Simulation summary

* TiNbWRu in Pmmm, no. 47: r2SCAN+SOC calculated bandgap 0.0 eV
* HfWTiN₃ in P3̄m1, no. 164: r2SCAN+D3(BJ) calculated bandgap 0.0 eV